Simulation summary

zinc blende BAs, iridium substitutional on boron by r2SCAN with HSE06 band edges → ZPL position for electron capture by a center of charge +1 1.02 eV